First-principles data

When monoclinic Mn2Ni2Co in Cm is calculated with BEEF-vdW, the calculated band gap is 0.00 eV. When a neutral He interstitial in tetragonal Ba8Bi5Se in I-4 (28-atom supercell) is calculated with HLE17, the density of states within about 0.4 eV of the Fermi level is 0.711 states/eV per atom.